We ran DFT-r2SCAN on the (103) face of SrIr$_{2}$GaSi [P4/nmm, tetragonal] and found that its surface energy per unit area is 1.4 J/m^2.
When the (10$\bar{1}$1) face of chromium dinitride (CrN$_{2}$) [P6$_{3}$/mmc, hexagonal] (no spin) is calculated with DFT-r2SCAN, the surface energy per unit area is 2.7 J/m^2.
We ran DFT-r2SCAN on the (100) face of Cd$_{2}$ZnS$_{3}$ [Cmc2$_{1}$, orthorhombic] and found that its surface energy per unit area is 0.5 J/m^2.
When the (221) face of MnAl$_{3}$ [P4$_{2}$/mnm, tetragonal] is calculated with DFT-r2SCAN (remark: perhaps lowered by a distortion), the surface energy per unit area is 1.5 J/m^2.
When the (010) surface of NaSi2N3 [Cmc21] is calculated with DFT-r2SCAN, the surface energy per unit area is 1.9 J/m^2.
When the (10-11) surface of Co4Ga3Ge [R3] is calculated with DFT-r2SCAN, the surface energy per unit area is 1.6 J/m^2.
When the (10-1) surface of As4S5 [P21/m] is calculated with r2SCAN+rVV10, the surface energy per unit area is 0.1 J/m^2.
When the (110) face of CaTi$_{2}$O$_{4}$ [Cmcm, orthorhombic] is calculated with DFT-PBEsol, the surface energy per unit area is 1.4 J/m^2.
When the (30$\bar{1}$) face of Zn$_{2}$Sn$_{2}$As$_{3}$P [C2, monoclinic] is calculated with r2SCAN+rVV10, the surface energy per unit area is 0.9 J/m^2.
We ran DFT-r2SCAN on the (011) face of SrCaAl$_{4}$O$_{8}$ [Imm2, orthorhombic] and found that its surface energy per unit area is 1.5 J/m^2.
We ran DFT-r2SCAN on the (10$\bar{1}$1) face of BaMg$_{2}$Sb$_{2}$ [P$\bar{3}$m1, trigonal] and found that its surface energy per unit area is 0.4 J/m^2.
When the (111) face of Sc$_{3}$Au$_{4}$Zn$_{2}$ [Amm2, orthorhombic] is calculated with DFT-r2SCAN, the surface energy per unit area is 1.3 J/m^2.
When the (102) face of Ag$_{2}$InAlTe$_{4}$ [I$\bar{4}$, tetragonal] is calculated with r2SCAN+rVV10, the surface energy per unit area is 0.5 J/m^2.
We ran r2SCAN+rVV10 on the (10$\bar{1}$0) face of boron iodide (BI$_{3}$) [P6$_{3}$/m, hexagonal] and found that its surface energy per unit area is 0.1 J/m^2.
When the (31-1) surface of Ba2NdRuO6 [C2/m] is calculated with DFT-r2SCAN, the surface energy per unit area is 1.1 J/m^2.
We ran r2SCAN+U on the (011) face of double perovskite Ca$_{2}$NiWO$_{6}$ and found that its surface energy per unit area is 1.3 J/m^2.
We ran DFT-PBEsol on the (211) face of trichromium silicide (Cr$_{3}$Si) [Pm$\bar{3}$n, cubic] (no spin) and found that its surface energy per unit area is 3.3 J/m^2.
When the (111) face of YPaO$_{4}$ [I4$_{1}$/amd, tetragonal] is calculated with DFT-r2SCAN, the surface energy per unit area is 1.1 J/m^2.
When the (210) surface of WRu2Zn [Fm-3m] is calculated with DFT-r2SCAN, the surface energy per unit area is 3.1 J/m^2.
When the (0001) face of Hf$_{5}$CuSn$_{3}$ [P6$_{3}$/mcm, hexagonal] is calculated with DFT-PBEsol, the surface energy per unit area is 1.8 J/m^2.
When the (01$\bar{1}$2) face of Mn$_{3}$Pd$_{5}$Sn$_{2}$ [R$\bar{3}$m, rhombohedral] is calculated with DFT-r2SCAN, the surface energy per unit area is 1.3 J/m^2.
When the (210) face of Au$_{2}$ZrAl [Pmmn, orthorhombic] is calculated with DFT-r2SCAN, the surface energy per unit area is 1.3 J/m^2.
We ran DFT-r2SCAN on the (212) face of HfTiRu$_{2}$ [P4/mmm, tetragonal] and found that its surface energy per unit area is 2.8 J/m^2.
We ran DFT-r2SCAN on the (103) face of AgSn$_{2}$Te$_{3}$ [Immm, orthorhombic] and found that its surface energy per unit area is 0.2 J/m^2.